{"formula": "ordered Mg0.5Zn2.5Ag2", "sg": "No. 123", "xc": "r²SCAN", "first-neighbor distance r(Ag–Zn) [Å]": 2.69, "first-neighbor distance r(Mg–Zn) [Å]": 2.80}
{"formula": "CaRhSi", "sg": "P21/c", "xc": "r²SCAN", "first-neighbor distance r(Rh–Si) [Å]": 2.32, "first-neighbor distance r(Ca–Rh) [Å]": 2.94}